First-principles data

Q: What does HSE06-D3(BJ)//r²SCAN+rVV10 with a CCSD(T) cluster correction give for the reaction Si-H* + SiH3(NSi2H6) → Si-NSi2H6* + SiH4 (ligand's swap with surface hydrogen) on (2×1) dimer reconstruction of silicon (100) bearing one chemisorbed hydrogen atom on each dimer atom (computational cell spanning 1.18 nm^2) (remark: not checked against measurements)?
A: The adsorption energy before reaction (negative if bound) is -0.58 eV, the reaction energy (from the separated reactants to the separated products) is -0.31 eV, the reaction energy (from the separated reactants to the adsorbed products, before desorption) is -0.49 eV and the desorption energy of the gaseous product is 0.18 eV.